Calculated properties

According to DFT (r2SCAN), scandium sesquiselenide (P2_1/m, monoclinic) has an energy of formation of -1.95 eV/atom.